First-principles data

compound, space group, system, theory, remark, total magnetization of the cell [Bohr magnetons], largest local spin magnetic moment μ_spin [Bohr magnetons]
zinc-blende aluminum nitride, -, "N-site C, 1 in 27", PBE, -, 1, 0.331
HfS3, P21/m, "Ta substituting for Hf, under +1.5% of biaxial strain in the (001) plane, 1 in 8", LDA, "doubtful: the moment doesn't fit the electron count, so bands are partly filled on this k-mesh", 0.692, 0.222
CdZn2S2Se, P3m1, "Au substituting for Zn (next to 3 S and 1 Se), 1 in 8", PBE, doubtful, 0.442, 0.117
YScSi2O7, "C2, #5", "O-site N (site 4 of 4), 14.3% N", PBE, -, 1, 0.898
magnesium arsenide, "P42/nmc, #137", "neutral As vacancy (site 2 of 3), 40-atom cell", HSE06, doubtful, 0.000, 0.000
B1 indium(III) nitride, -, "neutral In vacancy, 32-atom cell", PBEsol, "doubtful: the moment doesn't fit the electron count, so bands are partly filled on this k-mesh", 2.552, 0.168
aluminium sulfide, "Cc, #9", "S-site N (site 3 of 3), 1 in 18", PBE, -, 1, 0.515
Rb2ZnNiCl6, P-3, "K substituting for Rb, 1 in 6", PBEsol, -, 6, 1.416
rock-salt NaCl, "Fm-3m, #225", "Cl-site Se, 1 in 27", PBEsol, -, 1, 0.576
AlGaP2, P-4m2, "neutral Ga vacancy (site 2 of 2), 24-atom cell", revPBE+D3, "doubtful: the moment doesn't fit the electron count, so bands are partly filled on this k-mesh", 0.840, 0.202
K2ClBr, "R-3m, #166", "Cl-site Se, 25% Se", revPBE, -, 1, 0.652
FeTeSe, "Pmn21, #31", "Fe-site Mn, 12.5% Mn", LAK, "doubtful: the moment doesn't fit the electron count, so bands are partly filled on this k-mesh", 15.74, 3.241
Sc2Ge2S5, -, "S-site As (next to 3 Sc) in a sheet, 1 in 20", PBEsol, "doubtful: the moment doesn't fit the electron count, so bands are partly filled on this k-mesh", 0.778, 0.199
LiPSe2, "Cc, #9", "Se-site I (2-fold site), under +2.4% of biaxial strain in the (100) plane (on the ordered crystal's own axes), 1 in 16", PBE, doubtful, 0.082, 0.009
Pb4SnSe3Te2, Cm, "Bi substituting for Te (site 2 of 2), 1 in 6", BLYP, "doubtful: the moment doesn't fit the electron count, so bands are partly filled on this k-mesh", 0.567, 0.092
MgCdSSe, "P3m1, #156", "neutral Cd vacancy, 36-atom cell", PBEsol, -, 1.908, 0.242
AlIn3S6, "R3, #146", "Al-site Pb, 1 in 4", r2SCAN, -, 0.926, 0.127
rock-salt lead(II) selenide, "Fm-3m, #225", "Pb-site Ga, 1 in 16", LDA, doubtful, 0.265, 0.058
α-CdSO4, Pmn21, "neutral S-on-Cd antisite, 24-atom cell", PBE+D3(BJ), -, 2, 0.965
Al6P5As, P3m1, "neutral Al vacancy (site 1 of 6), 48-atom cell", LDA, "doubtful: the moment doesn't fit the electron count, so bands are partly filled on this k-mesh", 1.172, 0.180
InGa3N4, "P-43m, #215", "In-site Eu, 1 in 4", PBE, -, 6, 6.054
β-silicon nitride, -, "neutral N vacancy (site 1 of 2), 28-atom cell", PBE, doubtful, 0.499, 0.074
nickel gallium sulfide, -, "neutral Ga vacancy in a sheet, 28-atom cell", r2SCAN, -, 5, 1.244
chromium(III) oxychloride, "Pmmn, #59", "neutral O vacancy, 24-atom cell", r²SCAN+rVV10, -, 24, 2.952